First-principles data

compound  space group  functional  result
PrCo3P2  Pmmn  r²SCAN  mean net atomic charge of Pr from Bader analysis 1.51 e; mean net atomic charge of Co from Bader analysis 0.05 e; mean net atomic charge of P from Bader analysis -0.83 e
Rh3IrSn4  Pm  r²SCAN  mean net atomic charge of Rh from Bader analysis -0.67 e; mean net atomic charge of Ir from Bader analysis -0.99 e; mean net atomic charge of Sn from Bader analysis 0.75 e
NaSm3SiS7  P63  r²SCAN  mean net atomic charge of Na from Bader analysis 0.82 e; mean net atomic charge of Sm from Bader analysis 1.98 e; mean net atomic charge of Si from Bader analysis 2.71 e; mean net atomic charge of S from Bader analysis -1.35 e
Sc3IrGa2  P4/mmm  r²SCAN  mean net atomic charge of Sc from Bader analysis 1.49 e; mean net atomic charge of Ir from Bader analysis -1.95 e; mean net atomic charge of Ga from Bader analysis -1.26 e
Ca4SiP  I41/amd  r²SCAN  mean net atomic charge of Ca from Bader analysis 1.32 e; mean net atomic charge of Si from Bader analysis -2.88 e; mean net atomic charge of P from Bader analysis -2.39 e
Ca2RhIn8  P4/mmm  r²SCAN  mean net atomic charge of Ca from Bader analysis 1.29 e; mean net atomic charge of Rh from Bader analysis -1.00 e; mean net atomic charge of In from Bader analysis -0.20 e
sodium orthogermanate (Na4GeO4)  P-1  r²SCAN  mean net atomic charge of Na from Bader analysis 0.86 e; mean net atomic charge of Ge from Bader analysis 2.34 e; mean net atomic charge of O from Bader analysis -1.45 e
La2B3C2  P2/m  r²SCAN  mean net atomic charge of La from Bader analysis 1.54 e; mean net atomic charge of B from Bader analysis 0.75 e; mean net atomic charge of C from Bader analysis -2.66 e
Hf6FeAl2  P-62m  r²SCAN  mean net atomic charge of Hf from Bader analysis 0.81 e; mean net atomic charge of Fe from Bader analysis -2.13 e; mean net atomic charge of Al from Bader analysis -1.36 e
Sr2Cu3O4Br2  I4/mmm  r2SCAN+U  mean net atomic charge of Sr from Bader analysis 1.61 e; mean net atomic charge of Cu from Bader analysis 1.12 e; mean net atomic charge of O from Bader analysis -1.25 e; mean net atomic charge of Br from Bader analysis -0.80 e
La4Bi3  I-43d  r2SCAN+rVV10  mean net atomic charge of La from Bader analysis 1.27 e; mean net atomic charge of Bi from Bader analysis -1.70 e
Y6RhZn  I4/mmm  r²SCAN  mean net atomic charge of Y from Bader analysis 0.68 e; mean net atomic charge of Rh from Bader analysis -2.45 e; mean net atomic charge of Zn from Bader analysis -1.65 e
Pu(TeO3)2  P21/c  r2SCAN+U  mean net atomic charge of Pu from Bader analysis 2.63 e; mean net atomic charge of Te from Bader analysis 2.39 e; mean net atomic charge of O from Bader analysis -1.23 e
C16H8Br2O4  C2/c  r2SCAN+rVV10  mean net atomic charge of C from Bader analysis 0.23 e; mean net atomic charge of H from Bader analysis 0.13 e; mean net atomic charge of O from Bader analysis -1.15 e; mean net atomic charge of Br from Bader analysis -0.05 e
Nb3VS8  R-3m  r2SCAN+rVV10  mean net atomic charge of Nb from Bader analysis 1.90 e; mean net atomic charge of V from Bader analysis 1.50 e; mean net atomic charge of S from Bader analysis -0.90 e
LiNbO3-type zinc tin trioxide  R3c  r²SCAN  mean net atomic charge of Zn from Bader analysis 1.35 e; mean net atomic charge of Sn from Bader analysis 2.59 e; mean net atomic charge of O from Bader analysis -1.31 e
Dy2Al  Pnma  r²SCAN  mean net atomic charge of Dy from Bader analysis 0.99 e; mean net atomic charge of Al from Bader analysis -1.98 e
Ti2Ni4Ga3  C2/m  r²SCAN  mean net atomic charge of Ti from Bader analysis 1.40 e; mean net atomic charge of Ni from Bader analysis -0.66 e; mean net atomic charge of Ga from Bader analysis -0.06 e
InI3  C2/c  r2SCAN+rVV10  mean net atomic charge of In from Bader analysis 1.18 e; mean net atomic charge of I from Bader analysis -0.39 e
Ba3ZnGa2  Cmmm  r²SCAN  mean net atomic charge of Ba from Bader analysis 1.08 e; mean net atomic charge of Zn from Bader analysis -0.94 e; mean net atomic charge of Ga from Bader analysis -1.15 e
CsTl2MnBr6  P21/c  r2SCAN+U+rVV10  mean net atomic charge of Cs from Bader analysis 0.86 e; mean net atomic charge of Tl from Bader analysis 0.67 e; mean net atomic charge of Mn from Bader analysis 1.43 e; mean net atomic charge of Br from Bader analysis -0.60 e
Ag3BS3  C2/c  r²SCAN  mean net atomic charge of Ag from Bader analysis 0.42 e; mean net atomic charge of B from Bader analysis 1.74 e; mean net atomic charge of S from Bader analysis -1.00 e
ScNi2Ge2  P4/nmm  r²SCAN  mean net atomic charge of Sc from Bader analysis 1.63 e; mean net atomic charge of Ni from Bader analysis -0.52 e; mean net atomic charge of Ge from Bader analysis -0.29 e
YMgSb2  P4/nmm  r2SCAN+rVV10  mean net atomic charge of Y from Bader analysis 1.60 e; mean net atomic charge of Mg from Bader analysis 1.52 e; mean net atomic charge of Sb from Bader analysis -1.56 e
NbRuRhAu  Pmmm  r²SCAN  mean net atomic charge of Nb from Bader analysis 1.47 e; mean net atomic charge of Ru from Bader analysis -0.28 e; mean net atomic charge of Rh from Bader analysis -0.44 e; mean net atomic charge of Au from Bader analysis -0.75 e
Pt4Zn  I4/m  r²SCAN  mean net atomic charge of Pt from Bader analysis -0.19 e; mean net atomic charge of Zn from Bader analysis 0.77 e
BiAlCrO6  P42nm  r²SCAN  mean net atomic charge of Bi from Bader analysis 2.64 e; mean net atomic charge of Al from Bader analysis 2.60 e; mean net atomic charge of Cr from Bader analysis 2.12 e; mean net atomic charge of O from Bader analysis -1.23 e
Hf4BSe5  C2/m  r²SCAN  mean net atomic charge of Hf from Bader analysis 1.92 e; mean net atomic charge of B from Bader analysis -2.21 e; mean net atomic charge of Se from Bader analysis -1.10 e
DyAu2Si2  I4/mmm  r²SCAN  mean net atomic charge of Dy from Bader analysis 1.69 e; mean net atomic charge of Au from Bader analysis -0.95 e; mean net atomic charge of Si from Bader analysis 0.10 e
AuIrS2  P63/mmc  r²SCAN  mean net atomic charge of Au from Bader analysis 0.15 e; mean net atomic charge of Ir from Bader analysis 0.62 e; mean net atomic charge of S from Bader analysis -0.39 e
Sr2Y2Cu2O7  Ima2  r2SCAN+U  mean net atomic charge of Sr from Bader analysis 1.59 e; mean net atomic charge of Y from Bader analysis 2.17 e; mean net atomic charge of Cu from Bader analysis 1.10 e; mean net atomic charge of O from Bader analysis -1.39 e
RbZnP3O9  R32  r²SCAN  mean net atomic charge of Rb from Bader analysis 0.92 e; mean net atomic charge of Zn from Bader analysis 1.50 e; mean net atomic charge of P from Bader analysis 3.87 e; mean net atomic charge of O from Bader analysis -1.56 e